First-principles data

Al-substituting Ta at the [001] symmetric tilt Σ5 (310) grain boundary in CsCl-type NiAl, solute on the Al site 1.3 Å away from the interface plane, boundary area of 0.78 nm² per solute atom by r²SCAN (remark: not checked against measurements) => segregation energy E$_{seg}$ (zero: solute substituting in bulk NiAl, negative: bound) 0.31 eV